First-principles data

MoZrO5 (space group Pnma) was studied in r2SCANh, of the electrons alone, at long wavelengths, where its optical anisotropy Δn equals 0.208 and its index of refraction equals 1.929.
ErBiO3 (space group R3c) was studied in r2SCANh, of the electrons alone, at long wavelengths, where its optical anisotropy Δn equals 0.028 and its index of refraction equals 2.139.
Within HSE06, of the electrons alone, at long wavelengths, W2AgErO8 (space group C2/m) is found to have an optical anisotropy Δn of 0.094 and an index of refraction of 2.036.
Within r2SCAN, of the electrons alone, at long wavelengths, Cd3MgS4 (space group P-43m) is found to have an optical anisotropy Δn of 0.000 and an index of refraction of 2.223.
BiSbTeSe2 (space group R3m) was studied in r2SCAN, of the electrons alone, at long wavelengths, where its optical anisotropy Δn equals 1.149 and its index of refraction equals 4.612.
double perovskite ScCa2SbO6 was studied in r2SCAN, of the electrons alone, at long wavelengths, where its optical anisotropy Δn equals 0.013 and its index of refraction equals 1.972.
Within r2SCAN, of the electrons alone, at long wavelengths, Tm2CaO4 (space group Pnma) is found to have an optical anisotropy Δn of 0.050 and an index of refraction of 1.967.
Within HSE06, on the structure from r2SCAN, of the electrons alone, at long wavelengths, PtRb3O4 (space group I4/mmm) is found to have an optical anisotropy Δn of 0.588 and an index of refraction of 1.995.
antimony sesquioxide (space group Pccn) was studied in r2SCANh, of the electrons alone, at long wavelengths, where its optical anisotropy Δn equals 0.179 and its index of refraction equals 2.130. As measured, Sb2O3 (Pccn) has a size of the birefringence of 0.17 (valentinite, single crystal) and a refractive index of 2.35 (valentinite, at 589 nm, anisotropic crystal).
MgZn3Te4 (space group I-42m) was studied in HSEsol, of the electrons alone, at long wavelengths, where its optical anisotropy Δn equals 0.002 and its index of refraction equals 2.601.
Within r2SCAN, of the electrons alone, at long wavelengths, Mg2K2Si2O7 (space group P-31m) is found to have an optical anisotropy Δn of 0.018 and an index of refraction of 1.672.
cadmium pyrotantalate (space group Fd-3m) was studied in r2SCAN, of the electrons alone, at long wavelengths, where its optical anisotropy Δn equals 0.000 and its index of refraction equals 2.270.